Simulation summary

r2SCAN gives Sr3Mg7Ag2 in R-3m a compression modulus of 32 GPa. r2SCAN gives rhombohedral intermetallic Ti3Ru4Ga in R-3m a compression modulus of 231 GPa.